1. hydroxyl-covered monoclinic HfO2(-111) with OH densities of 2.3 nm⁻² (terminal) and 2.3 nm⁻² (bridging), surface Hf atom (bonded to 6 O, and to N of the adsorbate; 1.8 Å below the adsorbate-free surface's top heavy atom) beside the adsorbed product of the step O-Zr(C5H5)(NMe2)2* + H2O → O-Zr(C5H5)(NMe2)(OH)* + HNMe2 (earlier: ZrCp(NMe2)3 binds at O-H and loses NMe2 as HNMe2), surface coverage 0.76 nm⁻²: r²SCAN+rVV10 (remark: the product may have lower forms) smallest bond length d(Hf–O) 2.09 Å, length of the longest hafnium–oxygen bond 2.27 Å, distance from surface Hf to the bonded N atom of the adsorbate 2.42 Å